Simulation summary

1. Si(100)-(2×1) with the dangling bond of every dimer atom saturated by one H, N atom (in a molecule with no bond to the surface; bonded to 2 C and Ta; N-C 1.44 to 1.45 Å, N-Ta 2.04 Å; one of 4 alike) of intact adsorbed Ta(NMe2)5, areal coverage of 0.85 per square nanometer: PBEsol ΔSCF on r2SCAN+rVV10 geometries (remark: not checked against measurements) N 1s binding energy shift with respect to N bonded to 2 C and Ta in gaseous pentakis(dimethylamido)tantalum, average of 4 such atoms -0.86 eV
2. hydroxylated monoclinic HfO2(-111), with 2.3 terminal OH and 2.3 bridging OH per nm², N atom (in C6H17HfN3; bonded to 2 C and Hf, and to Hf of the surface; N-C 1.48 Å, N-Hf 2.18 Å, N-surface Hf 2.39 Å) of the adsorbed product of the step O-Hf(NMe2)3* + O → O-Hf(NMe2)2(NMeCH2)* + OH (earlier: Hf(NMe2)4 binds at O-H and loses NMe2 as HNMe2), coverage 0.76 per nm²: r2SCAN ΔSCF on r2SCAN+rVV10 geometries (remark: not checked against measurements; the product may have lower forms) N 1s XPS chemical shift vs. N bonded to 2 C and one Hf in gaseous tetrakis(dimethylamido)hafnium 0.26 eV, initial-state component of the N 1s XPS chemical shift with respect to N bonded to 2 C and Hf in gaseous tetrakis(dimethylamido)hafnium 1.33 eV, final-state contribution to the N 1s binding energy shift relative to N bonded to 2 C and Hf in gas-phase Hf(NMe2)4 -1.07 eV
3. Mo(110)-(2×1) with 0.5 ML of O in threefold hollow sites, N atom (in C12H30HfN3; bonded to 2 C and Hf; one of 3 alike) of reacted Hf(NEt2)4 (split into C12H30HfN3 (on O) and C4H10N (on Mo)), areal coverage of 0.55 per square nanometer: PBEsol ΔSCF on r2SCAN+rVV10 geometries (remark: not checked against measurements; other products may be lower) core-level N 1s binding-energy shift (relative to N bonded to 2 C and Hf in gaseous Hf(NEt2)4, after adding the adsorbate-free surface's work function) 0.05 eV
4. SiO2/Si3N4 interface, N atom (bonded to 2 Si at 1.73 to 1.76 Å and 1 P at 1.76 Å; bonded to the added P; 1.9 Å into the amorphous Si3N4 from the interface) at a Si dangling bond (backed by three N) with P in place of the Si (charge 0; 2.1 Å into the amorphous Si3N4 from the interface) in a stack: PBEsol ΔSCF on HSE06 geometries (remark: atoms' shifts narrowly missed their lab check; one small model of the interface) N 1s chemical shift relative to the same atom in the absence of the defect 0.01 eV, N 1s chemical shift due to initial-state effects, relative to the same atom in the defect-free system 0.19 eV, final-state (screening) contribution to the N 1s binding energy shift relative to the same atom in the defect-free structure -0.18 eV